Calculated properties

## Bi1 In1 Na2 Se4 (P2/m, #10)
HSE12s results
electron effective mass: 0.20 electron masses

## S3 Se5 V4 (Cm, #8)
rVV10 results
volume: 20.0 Å³ per atom